Simulation summary

* gas-phase reaction CuCp(PF3) → CuCp + PF3: r2SCAN-D4//PBE0-D3(BJ) (remark: this method missed its lab check) bond dissociation enthalpy, ΔH_298 232.9 kJ/mol